Computed values

PBEsol predicts that Co1 Ni4 Pd1 Pt3 (Fmm2) has a DOS within ~0.4 eV of E_F of 1.383 states/eV per atom, a DOS spin polarization near E_F of -53.16 %, a maximum atom-resolved spin moment of 1.915 μ_B and a CoPt4Ni4–CoPd4Ni4 mixing energy (I4/mmm endmembers as reference) of -4.104 meV/atom.
LDA gives Ag incorporated on the Pd sublattice (Ag(Pd)) in Co5 Pd1 (P-3m1) (25% Ag) a DOS within ~0.4 eV of E_F of 1.071 states/eV per atom, a DOS spin polarization near E_F of -43.53 %, a total magnetization of the cell of 32.7 μ_B and a maximum atom-resolved spin moment of 1.717 μ_B.
mTASK gives a neutral Hg antisite on the Cs site (Hg(Cs)) in Br6 Cs2 Hg1 Pd1 (I4/mmm) (40-atom cell) a total magnetization of the cell of 0.989 μ_B and a maximum atom-resolved spin moment of 0.421 μ_B.
PBEsol predicts that Ce1 Co1 Sb2 (P4/nmm) has an a-axis lattice constant of 4.315 angstrom, a length of lattice vector c of 9.361 angstrom, a crystallographic density D_x of 8.434 g/cm³, a mean nearest-neighbor separation of 2.803 angstrom and a shortest interatomic distance of 2.548 angstrom.
r2SCAN gives HfZrTa2Nb2 (Cm) an average bond length from Zr to its 14 closest atoms of 3.126 angstrom.
mTASK predicts that Al2 Nb1 Pd9 (P4/mmm) has a DOS within ~0.4 eV of E_F of 0.404 states/eV per atom.
PBEsol+D3(BJ) gives Al8 As7 Cd2 P1 S2 (Pm) (remark: doubtful: it includes the strain energy of another functional's geometry) a heat of formation of -0.44 eV atom⁻¹.
r2SCAN gives the (110) Cl6 Cs2 Mn1 Tl1 surface (Fm-3m) (11.2 Å film) a mean nearest-neighbor separation of 2.692 angstrom, a slab thickness d between the centres of the outermost atoms of 10.55 angstrom and a shortest interatomic distance of 2.265 angstrom.
HSE06 gives the (100) surface of YRu2Ge2 (I4/mmm) (6.3 Å film) a DOS within ~0.2 eV of E_F of 0.431 states/eV per atom.
HSE06 predicts that Co3 Fe1 Ge1 (Cmcm) has a magnetic moment of 1.60 μB per atom.
AM05 predicts that C1 N3 S3 Sc8 (R-3m) has a DOS within ~0.4 eV of E_F of 0.366 states/eV per atom.
HSE06 gives 8H-SiC (P6_3mc) a theoretical widest DOS gap near the Fermi level E_F of 2.752 eV and a theoretical highest occupied to lowest unoccupied eigenvalue gap of 2.752 eV. As measured, SiC (P63mc) has a band gap of 2.86 eV (8H, indirect, exciton gap).
LDA (VWN) predicts that Ba2 Ge4 Pb1 Rh2 Sn1 (Amm2) (remark: doubtful: it includes the strain energy of another functional's geometry) has a BaSnRhGe2–BaPbRhGe2 mixing energy (I4mm endmembers as reference) of -0.471 meV/atom.
r2SCAN gives the (11-20) Cd3 Mg1 S2 Se2 surface (R3m) (4.2 Å film) a valence band maximum below the vacuum level of 6.25 eV.
r2SCAN predicts that Mo1 Ni1 P1 (Pnma) has a DOS within ~0.4 eV of E_F of 0.709 states/eV per atom.
r2SCAN predicts that Ba3 Mn1 O9 Sn2 (P-3m1) has a maximum atom-resolved spin moment of 2.663 μ_B.
HSEsol gives the (001) Rh1 Ti2 surface (I4/mmm) (14.5 Å film) (remark: doubtful: it includes the strain energy of another functional's geometry) an E_surf of 3.25 J m⁻².
HISS+SOC predicts that the (010) surface of Hf2Ni2AlSb (I-42d) (10.5 Å film) has a theoretical lowest direct band-gap energy E_dir of 0.257 eV.
HISS+SOC predicts that the (001) surface of Li9BiSb2 (Immm) (6.9 Å film) has an E_vac − E_CBM of 3.31 eV.
optB86b-vdW predicts that Pb8S5Se3 (P-1) has a theoretical widest DOS gap near the Fermi level E_F of 0.387 eV and a theoretical highest occupied to lowest unoccupied eigenvalue gap of 0.387 eV.
HSE06 predicts that the neutral Ta vacancy (V(Ta)) in Ca2 Pt3 Si4 Ta1 (P-4m2) (40-atom cell) has a DOS within ~0.4 eV of E_F of 0.338 states/eV per atom.
PBEsol+DMFT predicts that Cr1 N4 Ti3 (Pmmm) has a largest lasting magnetic moment of any d shell in the paramagnetic regime of 2.138 μ_B and an instantaneous d-shell moment (maximum over sites) of 2.592 μ_B.
HSE06 gives the (010) As2 Ga1 In3 N2 surface (Cm) (5.7 Å film) a theoretical lowest direct band-gap energy E_dir of 1.449 eV.
HSE06 gives Cl1 O2 Sb1 Sr1 (P2_1/m) a theoretical lowest direct band-gap energy E_dir of 4.742 eV.